Calculated properties

Cl substituting for W at the coincidence interface of tetragonal WSi2(110) with Si-terminated 3C-SiC(111), 1 solute per 0.71 nm², 4:9 surface unit cell match, twist angle 0.2°, SiC strain -1.7% and -2.5%
functional: r²SCAN
remark: not checked against measurements; an idealized interface, with no sites tried inside the SiC; includes a transfer of charge that parted faces wouldn't have
E_seg^surf for solute left on SiC after separation (reference: substitutional site in bulk WSi2, negative if bound): -8.35 eV

As substituting for Si at the coincidence interface of tetragonal WSi2(110) with Ti-terminated TiN(111), 1 solute per 0.71 nm², 4:9 surface unit cell match, twist angle 0.2°, TiN strain 1.2% and 0.4%
functional: r²SCAN
remark: not checked against measurements; an idealized interface, with no sites tried inside the TiN; the conductor would break within itself first
free-surface segregation energy from a substitutional site in bulk WSi2 (negative if bound), solute on the WSi2 fracture surface: -1.31 eV